First-principles data

crystal	symmetry	case	method	remark	net spin on the atom (in its Voronoi cell) [electrons]
diamond cubic Si	Fd-3m	Au on Si's site next to interstitial C, charge -2, spin 1/2, about Cs symmetry, nucleus: Si with 1 C at 1.86 Å, 3 Si at 2.30 to 2.49 Å and 1 Au at 2.42 Å, 1.86 Å from the atom with the most spin	DD-PBE0 on HSE06 geometries	another electronic state than HSE06's	0.016
3C-SiC	F-43m	interstitial C, 3C polytype, charge +1, spin 1/2, about D2 symmetry, nucleus: Si with 4 C at 1.83 to 1.87 Å, 1.83 Å from the atom with the most spin, mean of 4 alike	DD-PBE0 on HSE06 geometries	-	0.029
monoclinic hafnium oxide	P2$_{1}$/c	C interstitial, charge -1, spin 1/2, about C1 symmetry, nucleus: Hf with 7 O at 2.11 to 2.31 Å and 1 C at 2.17 Å, 2.17 Å from the atom with the most spin	DD-PBE0 on HSE06 geometries	this charge is never the stable one	0.022